First-principles data

crystal	symmetry	system	method	remark	vertical optical emission energy, conduction band to defect, charge -1 before capture [eV]	E_opt (vertical), electron photoionization to the conduction band from charge -2 [eV]
monoclinic HfO2	P21/c	Pb dopant on a Hf site, net spin moment: 1 μB for charge -1, 0 μB for charge -2	DD-r²SCAN	one charge is never the lowest (negative U); such values missed their lab check	1.94	4.11